First-principles data

crystal, space group, case, functional, remark, result
CuNiCo2, #119, -, EAM (force field), without LO-TO splitting, highest zone-center phonon frequency 310 cm-1
Ga3Rh2Ru, #123, "(101) facet, 8.5 Å thick film", DFT-r2SCAN, -, density of states within about 0.2 eV of the Fermi level 0.465 states/eV per atom